Calculations on monoclinic HgCd3S3Te (space group Pc) with Stillinger-Weber (force field) yield a volume of 26.9 Å3/atom. Calculations on tetragonal Cu2SiO4 (space group I-42d) with PBEsol+SOC yield a total magnetic moment per atom of 0.18 μB per atom.